Calculated properties

Task: estimate the DFT (PBEsol) result for the band of the O-H stretch of OH bonded to Si (one mode per cell) at the reacting site before the step Si-O-H* + HfCl4 → Si-O-HfCl3* + HCl (earlier: SiCl4 binds at O-H and loses Cl as HCl, then H2O replaces the grafted group's Cl with OH, releasing HCl (three times)) on α-cristobalite SiO2(101) with 4.9 single silanols per nm² (1.6 nm² cell) (remark: not checked against measurements; rough, from few k-points).
Answer: infrared intensity (per cell, summed over both in-plane directions) 4.4 km/mol